formula; symmetry; case; method; remark; result
A15 V3Al; -; Cr atom occupying an Al lattice site, on 1 of 8 sublattice sites; r2SCAN; -; substitution energy 0.6 eV
ordered Al0.5In0.5Br3; C2; -; r2SCAN+D4; -; theoretical band gap 3.4 eV
triclinic CuWO4; P-1; Te substituting for Cu, 1 in 4; r2SCAN+rVV10; not the ground state; "net spin moment of the cell 1 μB; largest spin moment on one atom 0.387 μB"
Rb2O; R-3m; neutral H interstitial, 24-atom host supercell, Rb-rich regime; PET-OMat-S (machine-learned potential); -; formation energy -1.3 eV